DFT results

Pd2Si/diamond(111) stack; r2SCAN with HSE06 band edges (remark: this method failed its lab check); n-type Schottky barrier 4.09 eV; p-type Schottky barrier 1.21 eV
Hf5Ga3 on GaAs(001); r2SCAN with HSE06 band edges (remark: this method failed its lab check); n-type Schottky barrier 0.59 eV; p-type Schottky barrier 0.64 eV
TiAl/N-terminated diamond(001) stack; r2SCAN with HSE06 band edges (remark: this method failed its lab check); n-type Schottky barrier 3.69 eV; p-type Schottky barrier 1.61 eV
Ti2O(0001) on a SrZnO2(001) substrate; r2SCAN+rVV10 with HSE06 band edges (remark: this method failed a lab check: a barrier's change between two metals on one substrate); n-type Schottky barrier 0.72 eV; p-type Schottky barrier 3.14 eV
LaZn5 on AlN(0001); r2SCAN with HSE06 band edges (remark: this method failed its lab check); n-type Schottky barrier 1.76 eV; p-type Schottky barrier 3.85 eV
TiSi2(010) [Cmcm] on an InNbO4(010) substrate; r2SCAN+rVV10 with HSE06 band edges (remark: this method failed a lab check: a barrier's change between two metals on one substrate); n-type Schottky barrier 0.69 eV; p-type Schottky barrier 4.18 eV
V3Sn/CdTe(001) stack; r2SCAN with HSE06 band edges (remark: this method failed its lab check); n-type Schottky barrier -0.04 eV; p-type Schottky barrier 1.28 eV
LaCu2(0001) on a GaP(110) substrate; r2SCAN+rVV10 with HSE06 band edges (remark: this method failed a lab check: a barrier's change between two metals on one substrate); n-type Schottky barrier 1.21 eV; p-type Schottky barrier 1.00 eV
YMg(110) on a Sr3P4(010) substrate; r2SCAN+rVV10 with HSE06 band edges (remark: this method failed a lab check: a barrier's change between two metals on one substrate); n-type Schottky barrier 0.20 eV; p-type Schottky barrier 1.30 eV
Pb(111)/BaO(001) stack; r2SCAN+rVV10 with HSE06 band edges; n-type Schottky barrier 1.43 eV
Gd3Si5/Ge(110) stack; r2SCAN with HSE06 band edges (remark: 4f levels left out); n-type Schottky barrier 0.59 eV; p-type Schottky barrier 0.06 eV
HfGe2(010) on an AgScO2(0001) substrate; r2SCAN+rVV10 with HSE06 band edges (remark: this method failed a lab check: a barrier's change between two metals on one substrate); n-type Schottky barrier 2.25 eV; p-type Schottky barrier 1.27 eV